Computed values

| compound | symmetry | system | method | remark | result |
|---|---|---|---|---|---|
| iron niobium oxide FeNbO4 | Cmmm, No. 65 | (001) biaxial strain, ε = -2% | DFT (PBEsol) | not the ground state | longest distance from Nb to its first shell of neighbours 1.999 Å; strain normal to the (001) plane 1.343 % |
| hafnium tantalum niobium oxide HfTa2NbO8 | Imm2, No. 44 | (100) biaxial strain, ε = -0.8% | r2SCAN meta-GGA | - | longest distance from Nb to its first shell of neighbours 2.149 Å; strain normal to the (100) plane 0.429 % |
| zirconium titanium niobium nitride ZrTiNb4N6 | C2, No. 5 | (001) biaxial strain, ε = -0.8% | r2SCAN meta-GGA | - | longest distance from Nb to its first shell of neighbours 2.301 Å; strain normal to the (001) plane 0.828 % |
| intermetallic ScTaNb2Mn2 | Imm2, No. 44 | (001) biaxial strain, ε = -2% | DFT (PBEsol) | - | longest distance from Nb to its first shell of neighbours 3.035 Å; strain normal to the (001) plane 2.629 % |
| niobium molybdenum tin sulfide NbMoSn2S8 | Pmm2, No. 25 | - | PBE+D3(BJ) | - | longest distance from Nb to its first shell of neighbours 2.473 Å |
| intermetallic Ta5Nb | P2/m, No. 10 | (001) biaxial strain, ε = +0.5% | r2SCAN meta-GGA | - | longest distance from Nb to its first shell of neighbours 2.879 Å; strain normal to the (001) plane -0.542 % |
| titanium tantalum niobium nitride Ti2TaNbN4 | P2/m, No. 10 | at 8 GPa | DFT (PBE) | - | longest distance from Nb to its first shell of neighbours 2.194 Å; change in volume -2.525 % |
| R-Nb2O5 | - | uniaxial strain ∥ [100]: -1% | DFT (PBEsol) | doubtful | longest distance from Nb to its first shell of neighbours 2.186 Å |
| strontium tantalum niobium oxide SrTaNb2O6 | Amm2, No. 38 | uniaxial strain ∥ [001]: -1.6% | DFT-LDA | - | longest distance from Nb to its first shell of neighbours 2.171 Å; mean transverse strain 0.340 % |
| intermetallic NbTaRuCo5 | Pmm2, No. 25 | - | r2SCAN meta-GGA | - | longest distance from Nb to its first shell of neighbours 2.620 Å |
| tantalum niobium phosphide TaNbP2 | Imm2, No. 44 | (010) biaxial strain, ε = +1% | DFT-LDA | - | longest distance from Nb to its first shell of neighbours 2.519 Å; strain normal to the (010) plane -0.862 % |
| tantalum niobium antimonide TaNbSb2 | Imm2, No. 44 | (100) biaxial strain, ε = -0.8% | DFT (PBEsol) | - | longest distance from Nb to its first shell of neighbours 2.779 Å; strain normal to the (100) plane 1.019 % |
| NbMo3Se8 | Pmm2 | +3% uniaxial strain along [001] | r²SCAN+D3(BJ) | - | longest distance from Nb to its first shell of neighbours 2.602 Å; mean transverse strain -0.598 % |
| C2NbSi | Pm, No. 6 | (001) biaxial strain, ε = +1.2% | r2SCAN meta-GGA | - | longest distance from Nb to its first shell of neighbours 2.436 Å; strain normal to the (001) plane -0.914 % |
| Nb3CrN4 | Imm2 | -0.5% biaxial strain in the (010) plane | DFT (PBEsol) | - | longest distance from Nb to its first shell of neighbours 2.240 Å; strain normal to the (010) plane 0.210 % |
| intermetallic ZrNb7 | P2/m, No. 10 | (100) biaxial strain, ε = -1.5% | DFT (PBEsol) | - | longest distance from Nb to its first shell of neighbours 3.351 Å; strain normal to the (100) plane 2.248 % |
| AsNb5P5Ta | Cm, No. 8 | (010) biaxial strain, ε = +2.25% | DFT (PBEsol) | - | longest distance from Nb to its first shell of neighbours 2.629 Å; strain normal to the (010) plane -1.819 % |
| NbWTe4 | Pmn21 | +2.4% biaxial strain in the (100) plane | PBE+D3(BJ) | - | longest distance from Nb to its first shell of neighbours 2.944 Å; strain normal to the (100) plane -1.314 % |
| NbMo3S8 | Pmm2 | - | r²SCAN+D3(BJ) | - | longest distance from Nb to its first shell of neighbours 2.449 Å |
| intermetallic Ti2MoNbRu4 | Pmmm, No. 47 | (100) biaxial strain, ε = -2.4% | DFT (PBE) | - | longest distance from Nb to its first shell of neighbours 3.174 Å; strain normal to the (100) plane 2.451 % |
| VNbO4 | Cmmm | - | DFT (PBEsol) | - | longest distance from Nb to its first shell of neighbours 2.005 Å |
| intermetallic Ta2NbWMo2 | Cmm2, No. 35 | (100) biaxial strain, ε = -0.5% | r2SCAN meta-GGA | - | longest distance from Nb to its first shell of neighbours 2.812 Å; strain normal to the (100) plane 0.454 % |
| Li2SrNb2O7 | Cmcm | -1% uniaxial strain along [010] | DFT (PBEsol) | - | longest distance from Nb to its first shell of neighbours 2.100 Å; mean transverse strain 0.364 % |
| titanium niobium oxide TiNbO4 | Cmmm, No. 65 | (001) biaxial strain, ε = +3% | DFT (PBEsol) | - | longest distance from Nb to its first shell of neighbours 2.061 Å; strain normal to the (001) plane -2.290 % |